DFT results

Crystal; Symmetry; Method; Mean atomic volume [Å3/atom]
ErCr₄Al₈; I4/mmm, No. 139; PBE; 15